Calculated properties

InGaNAs (R3m, No. 160), under uniaxial strain of -2% in the [0001] direction | DFT-PBE | mean atomic volume: 19.5 Å³ per atom
Ca₂TiSnO₆ (Pmm2, No. 25) | DFT-PBE | mean atomic volume: 13.0 Å³ per atom
NdGa₃ (Pm3̄m, No. 221) | DFT (r2SCAN) | mean atomic volume: 20.3 Å³ per atom
Ca₂OsH₆ (Fm3̄m, No. 225), (110)-plane biaxial strain: +2% | MACE-MPA-0 (machine-learned potential) | mean atomic volume: 10.9 Å³ per atom